Q: What does PBEsol, with HSE06's band energies give for ordered W$_{0.5}$Mo$_{0.5}$SeS [P$\bar{6}$m2] (carriers: holes)?
A: The μ$_h$ (best axis, full matrix elements) is 920 cm²/Vs, the mobility of holes parallel to the basal plane is 920 cm²/Vs, the hole mobility parallel to the c axis of a uniaxial crystal is 200 cm²/Vs, the weighted hole mobility μ(m*$_{DOS}$/m$_e$)^(3/2) is 580 cm²/Vs, the hole transport relaxation time τ$_h$ is 240 fs and the abs(S) at n$_h$ = 10¹⁸ cm⁻³ (same model) is 430 μV/K.

Q: What does PBEsol, with HSE06's band energies give for Be$_3$CdTe$_4$ [P$\bar{4}$m2] (carriers: holes)?
A: The μ$_h$ (best axis, full matrix elements) is 290 cm²/Vs, the basal-plane hole mobility (tetragonal, trigonal or hexagonal crystal) is 290 cm²/Vs, the hole mobility parallel to the c axis of a uniaxial crystal is 240 cm²/Vs, the weighted hole mobility μ(m*$_{DOS}$/m$_e$)^(3/2) is 56 cm²/Vs, the hole transport relaxation time τ$_h$ is 65 fs and the abs(S) at n$_h$ = 10¹⁸ cm⁻³ (same model) is 330 μV/K.

Task: estimate the PBEsol, with HSE06's band energies result for K$_2$Ge$_2$O$_3$ [I2$_1$3] (carriers: both).
Answer: μ$_h$ (best axis, full matrix elements) 160 cm²/Vs, weighted hole mobility μ(m*$_{DOS}$/m$_e$)^(3/2) 30 cm²/Vs, hole transport relaxation time τ$_h$ 31 fs, abs(S) at n$_h$ = 10¹⁸ cm⁻³ (same model) 310 μV/K, relative contribution of acoustic modes to the resistivity of holes, to the nearest 5% 0.00 % and HSE06 valence-band density-of-states mass 0.33 mₑ

Task: estimate the PBEsol, with HSE06's band energies result for Al$_3$LiSiAs$_2$ [P3m1] (carriers: holes).
Answer: μ$_h$ (best axis, full matrix elements) 270 cm²/Vs, basal-plane hole mobility (tetragonal, trigonal or hexagonal crystal) 270 cm²/Vs, hole mobility parallel to the c axis of a uniaxial crystal 28 cm²/Vs, p-type weighted mobility 99 cm²/Vs, hole transport relaxation time τ$_h$ 47 fs and abs(S) at n$_h$ = 10¹⁸ cm⁻³ (same model) 400 μV/K

Q: What does PBEsol, with HSE06's band energies give for ordered Hg$_{0.5}$Cd$_{0.5}$BeTe$_2$ [I$\bar{4}$2m] (carriers: holes)?
A: The μ$_h$ (best axis, full matrix elements) is 380 cm²/Vs, the basal-plane hole mobility (tetragonal, trigonal or hexagonal crystal) is 380 cm²/Vs, the hole mobility parallel to the c axis of a uniaxial crystal is 250 cm²/Vs, the weighted hole mobility μ(m*$_{DOS}$/m$_e$)^(3/2) is 43 cm²/Vs, the hole transport relaxation time τ$_h$ is 55 fs and the abs(S) at n$_h$ = 10¹⁸ cm⁻³ (same model) is 290 μV/K.

Task: estimate the PBEsol, with HSE06's band energies result for InTe [P6$_3$/mmc] (carriers: holes).
Answer: μ$_h$ (best axis, full matrix elements) 370 cm²/Vs, basal-plane hole mobility (tetragonal, trigonal or hexagonal crystal) 100 cm²/Vs, hole mobility parallel to the c axis of a uniaxial crystal 370 cm²/Vs, weighted hole mobility μ(m*$_{DOS}$/m$_e$)^(3/2) 43 cm²/Vs, hole transport relaxation time τ$_h$ 35 fs and abs(S) at n$_h$ = 10¹⁸ cm⁻³ (same model) 340 μV/K

Task: estimate the PBEsol, with HSE06's band energies result for hexagonal diamond Si (carriers: holes).
Answer: μ$_h$ (best axis, full matrix elements) 1400 cm²/Vs, basal-plane hole mobility (tetragonal, trigonal or hexagonal crystal) 1400 cm²/Vs, hole mobility parallel to the c axis of a uniaxial crystal 990 cm²/Vs, weighted hole mobility μ(m*$_{DOS}$/m$_e$)^(3/2) 390 cm²/Vs, hole transport relaxation time τ$_h$ 330 fs and abs(S) at n$_h$ = 10¹⁸ cm⁻³ (same model) 330 μV/K

Task: estimate the PBEsol, with HSE06's band energies result for ordered GaSiAsTe$_{0.5}$Se$_{0.5}$ [P3m1] (carriers: holes).
Answer: μ$_h$ (best axis, full matrix elements) 260 cm²/Vs, mobility of holes parallel to the basal plane 260 cm²/Vs, hole mobility parallel to the c axis of a uniaxial crystal 2 cm²/Vs, weighted hole mobility μ(m*$_{DOS}$/m$_e$)^(3/2) 92 cm²/Vs, hole transport relaxation time τ$_h$ 31 fs and abs(S) at n$_h$ = 10¹⁸ cm⁻³ (same model) 370 μV/K

Task: estimate the PBEsol, with HSE06's band energies result for Ca$_4$SbBr$_5$ [Cmmm] (carriers: holes).
Answer: μ$_h$ (best axis, full matrix elements) 27 cm²/Vs, weighted hole mobility μ(m*$_{DOS}$/m$_e$)^(3/2) 25 cm²/Vs, hole transport relaxation time τ$_h$ 6 fs, abs(S) at n$_h$ = 10¹⁸ cm⁻³ (same model) 480 μV/K and HSE06 valence-band density-of-states mass 1.39 mₑ

Task: estimate the PBEsol, with HSE06's band energies result for delafossite InCuO$_2$ [R$\bar{3}$m] (carriers: holes).
Answer: μ$_h$ (best axis, full matrix elements) 15 cm²/Vs, basal-plane hole mobility (tetragonal, trigonal or hexagonal crystal) 15 cm²/Vs, hole mobility parallel to the c axis of a uniaxial crystal 2 cm²/Vs, p-type weighted mobility 320 cm²/Vs, hole transport relaxation time τ$_h$ 15 fs and abs(S) at n$_h$ = 10¹⁸ cm⁻³ (same model) 700 μV/K

Task: estimate the PBEsol, with HSE06's band energies result for γ-AgI (carriers: holes).
Answer: μ$_h$ (best axis, full matrix elements) 43 cm²/Vs, weighted hole mobility μ(m*$_{DOS}$/m$_e$)^(3/2) 50 cm²/Vs, hole transport relaxation time τ$_h$ 18 fs, abs(S) at n$_h$ = 10¹⁸ cm⁻³ (same model) 510 μV/K, relative contribution of acoustic modes to the resistivity of holes, to the nearest 5% 5 % and HSE06 valence-band density-of-states mass 1.11 mₑ

Q: What does PBEsol, with HSE06's band energies give for BeCd$_2$HgTe$_4$ [Pmm2] (carriers: holes)?
A: The μ$_h$ (best axis, full matrix elements) is 340 cm²/Vs, the weighted hole mobility μ(m*$_{DOS}$/m$_e$)^(3/2) is 39 cm²/Vs, the hole transport relaxation time τ$_h$ is 46 fs, the abs(S) at n$_h$ = 10¹⁸ cm⁻³ (same model) is 340 μV/K, the relative contribution of acoustic modes to the resistivity of holes, to the nearest 5% is 5 % and the HSE06 valence-band density-of-states mass is 0.33 mₑ.

Task: estimate the PBEsol, with HSE06's band energies result for BC$_2$N [R3m] (carriers: holes).
Answer: μ$_h$ (best axis, full matrix elements) 3400 cm²/Vs, basal-plane hole mobility (tetragonal, trigonal or hexagonal crystal) 550 cm²/Vs, hole mobility parallel to the c axis of a uniaxial crystal 3400 cm²/Vs, weighted hole mobility μ(m*$_{DOS}$/m$_e$)^(3/2) 1100 cm²/Vs, hole transport relaxation time τ$_h$ 390 fs and abs(S) at n$_h$ = 10¹⁸ cm⁻³ (same model) 440 μV/K

Q: What does PBEsol, with HSE06's band energies give for AlMg$_2$AgTe$_4$ [I$\bar{4}$2m] (carriers: holes)?
A: The μ$_h$ (best axis, full matrix elements) is 85 cm²/Vs, the basal-plane hole mobility (tetragonal, trigonal or hexagonal crystal) is 55 cm²/Vs, the hole mobility parallel to the c axis of a uniaxial crystal is 85 cm²/Vs, the weighted hole mobility μ(m*$_{DOS}$/m$_e$)^(3/2) is 46 cm²/Vs, the hole transport relaxation time τ$_h$ is 30 fs and the abs(S) at n$_h$ = 10¹⁸ cm⁻³ (same model) is 430 μV/K.

Task: estimate the PBEsol, with HSE06's band energies result for 1T-HfSe2 [P-3m1] (carriers: holes).
Answer: μ$_h$ (best axis, full matrix elements) 130 cm²/Vs, basal-plane hole mobility (tetragonal, trigonal or hexagonal crystal) 130 cm²/Vs, hole mobility parallel to the c axis of a uniaxial crystal 54 cm²/Vs, weighted hole mobility μ(m*$_{DOS}$/m$_e$)^(3/2) 35 cm²/Vs, hole transport relaxation time τ$_h$ 22 fs and abs(S) at n$_h$ = 10¹⁸ cm⁻³ (same model) 400 μV/K

Task: estimate the PBEsol, with HSE06's band energies result for BN [P6$_3$/mmc] (carriers: holes).
Answer: μ$_h$ (best axis, full matrix elements) 190 cm²/Vs, basal-plane hole mobility (tetragonal, trigonal or hexagonal crystal) 190 cm²/Vs, hole mobility parallel to the c axis of a uniaxial crystal 4 cm²/Vs, weighted hole mobility μ(m*$_{DOS}$/m$_e$)^(3/2) 2000 cm²/Vs, hole transport relaxation time τ$_h$ 85 fs and abs(S) at n$_h$ = 10¹⁸ cm⁻³ (same model) 680 μV/K

Q: What does PBEsol, with HSE06's band energies give for ZnSrOTe [R3m] (carriers: holes)?
A: The μ$_h$ (best axis, full matrix elements) is 110 cm²/Vs, the basal-plane hole mobility (tetragonal, trigonal or hexagonal crystal) is 110 cm²/Vs, the hole mobility parallel to the c axis of a uniaxial crystal is 8 cm²/Vs, the weighted hole mobility μ(m*$_{DOS}$/m$_e$)^(3/2) is 36 cm²/Vs, the hole transport relaxation time τ$_h$ is 15 fs and the abs(S) at n$_h$ = 10¹⁸ cm⁻³ (same model) is 390 μV/K.

Q: What does PBEsol, with HSE06's band energies give for Be$_3$MgSe$_4$ [P$\bar{4}$m2] (carriers: holes)?
A: The μ$_h$ (best axis, full matrix elements) is 75 cm²/Vs, the basal-plane hole mobility (tetragonal, trigonal or hexagonal crystal) is 75 cm²/Vs, the hole mobility parallel to the c axis of a uniaxial crystal is 50 cm²/Vs, the weighted hole mobility μ(m*$_{DOS}$/m$_e$)^(3/2) is 46 cm²/Vs, the hole transport relaxation time τ$_h$ is 36 fs and the abs(S) at n$_h$ = 10¹⁸ cm⁻³ (same model) is 430 μV/K.

Task: estimate the PBEsol, with HSE06's band energies result for SiC [Pnnm] (carriers: holes).
Answer: μ$_h$ (best axis, full matrix elements) 200 cm²/Vs, weighted hole mobility μ(m*$_{DOS}$/m$_e$)^(3/2) 380 cm²/Vs, hole transport relaxation time τ$_h$ 93 fs, abs(S) at n$_h$ = 10¹⁸ cm⁻³ (same model) 530 μV/K, relative contribution of acoustic modes to the resistivity of holes, to the nearest 5% 30 % and HSE06 valence-band density-of-states mass 1.93 mₑ

Q: What does PBEsol, with HSE06's band energies give for zinc-blende BAs (carriers: holes)?
A: The μ$_h$ (best axis, full matrix elements) is 2400 cm²/Vs, the weighted hole mobility μ(m*$_{DOS}$/m$_e$)^(3/2) is 990 cm²/Vs, the hole transport relaxation time τ$_h$ is 480 fs, the abs(S) at n$_h$ = 10¹⁸ cm⁻³ (same model) is 360 μV/K, the relative contribution of acoustic modes to the resistivity of holes, to the nearest 5% is 50 % and the HSE06 valence-band density-of-states mass is 0.56 mₑ.

Q: What does PBEsol, with HSE06's band energies give for InRhNbLi [F$\bar{4}$3m] (carriers: holes)?
A: The μ$_h$ (best axis, full matrix elements) is 410 cm²/Vs, the weighted hole mobility μ(m*$_{DOS}$/m$_e$)^(3/2) is 380 cm²/Vs, the hole transport relaxation time τ$_h$ is 88 fs, the abs(S) at n$_h$ = 10¹⁸ cm⁻³ (same model) is 460 μV/K, the relative contribution of acoustic modes to the resistivity of holes, to the nearest 5% is 15 % and the HSE06 valence-band density-of-states mass is 0.95 mₑ.

Task: estimate the PBEsol, with HSE06's band energies result for ordered W$_{0.5}$Mo$_{0.5}$Te$_2$ [P$\bar{6}$m2] (carriers: holes).
Answer: μ$_h$ (best axis, full matrix elements) 1100 cm²/Vs, mobility of holes parallel to the basal plane 1100 cm²/Vs, hole mobility parallel to the c axis of a uniaxial crystal 270 cm²/Vs, weighted hole mobility μ(m*$_{DOS}$/m$_e$)^(3/2) 380 cm²/Vs, hole transport relaxation time τ$_h$ 240 fs and abs(S) at n$_h$ = 10¹⁸ cm⁻³ (same model) 380 μV/K

Task: estimate the PBEsol, with HSE06's band energies result for chalcopyrite BeSiN$_2$ [I$\bar{4}$2d] (carriers: holes).
Answer: μ$_h$ (best axis, full matrix elements) 79 cm²/Vs, basal-plane hole mobility (tetragonal, trigonal or hexagonal crystal) 74 cm²/Vs, hole mobility parallel to the c axis of a uniaxial crystal 79 cm²/Vs, weighted hole mobility μ(m*$_{DOS}$/m$_e$)^(3/2) 620 cm²/Vs, hole transport relaxation time τ$_h$ 47 fs and abs(S) at n$_h$ = 10¹⁸ cm⁻³ (same model) 650 μV/K

Task: estimate the PBEsol, with HSE06's band energies result for Sn$_2$Rb$_2$O$_3$ [I2$_1$3] (carriers: holes).
Answer: μ$_h$ (best axis, full matrix elements) 120 cm²/Vs, weighted hole mobility μ(m*$_{DOS}$/m$_e$)^(3/2) 21 cm²/Vs, hole transport relaxation time τ$_h$ 22 fs, abs(S) at n$_h$ = 10¹⁸ cm⁻³ (same model) 320 μV/K, relative contribution of acoustic modes to the resistivity of holes, to the nearest 5% 0.00 % and HSE06 valence-band density-of-states mass 0.31 mₑ

Task: estimate the PBEsol, with HSE06's band energies result for zinc-blende BP [F$\bar{4}$3m] (carriers: both).
Answer: μ$_h$ (best axis, full matrix elements) 1100 cm²/Vs, weighted hole mobility μ(m*$_{DOS}$/m$_e$)^(3/2) 940 cm²/Vs, hole transport relaxation time τ$_h$ 270 fs, abs(S) at n$_h$ = 10¹⁸ cm⁻³ (same model) 440 μV/K, relative contribution of acoustic modes to the resistivity of holes, to the nearest 5% 55 % and HSE06 valence-band density-of-states mass 0.92 mₑ

Q: What does PBEsol, with HSE06's band energies give for PrCsS$_2$ [R$\bar{3}$m]?
A: The μ$_h$ (best axis, full matrix elements) is 14 cm²/Vs, the abs(S) at n$_h$ = 10¹⁸ cm⁻³ (same model) is 550 μV/K, the HSE06 valence-band density-of-states mass is 1.91 mₑ, the basal-plane electron mobility (tetragonal, trigonal or hexagonal crystal) is 50 cm²/Vs, the product of the electron mobility and the 3/2 power of the relative DOS effective mass is 60 cm²/Vs and the weighted hole mobility μ(m*$_{DOS}$/m$_e$)^(3/2) is 28 cm²/Vs.

Q: What does PBEsol, with HSE06's band energies give for wurtzite AlAs [P63mc] (carriers: holes)?
A: The μ$_h$ (best axis, full matrix elements) is 310 cm²/Vs, the basal-plane hole mobility (tetragonal, trigonal or hexagonal crystal) is 310 cm²/Vs, the hole mobility parallel to the c axis of a uniaxial crystal is 130 cm²/Vs, the weighted hole mobility μ(m*$_{DOS}$/m$_e$)^(3/2) is 100 cm²/Vs, the hole transport relaxation time τ$_h$ is 94 fs and the abs(S) at n$_h$ = 10¹⁸ cm⁻³ (same model) is 370 μV/K.